Computed values

Task: estimate the PBEsol on HSE06 geometries result for C on O's site next to W on Hf's site in HfZrO4 in Pc (polar orthorhombic phase, Hf and Zr in alternate (001) planes, charge -1, spin 1/2, on the O site with 1 Hf and 2 Zr at a mean 2.11 Å, about C1 symmetry, nucleus: Zr with 6 O at 2.05 to 2.25 Å and 1 C at 2.22 Å, 3.17 Å from the atom with the most spin) (remark: hardly checked against measurements for such a metal; the isotropic part is numerically unsure by about 3 MHz; the isotropic part lacks core polarization).
Answer: ⁹¹Zr isotropic hyperfine coupling constant 9.11 MHz

Q: What does HSE06 give for a Tc_Zr center in m-ZrO2 (charge -1, spin 1, about C1 symmetry, nucleus: Zr with 7 O at 2.05 to 2.27 Å, 3.18 Å from the atom with the most spin) (remark: hardly checked against measurements for such a metal; the isotropic part is numerically unsure by about 3 MHz; the isotropic part lacks core polarization)?
A: The ⁹¹Zr isotropic hyperfine coupling constant is -6.44 MHz.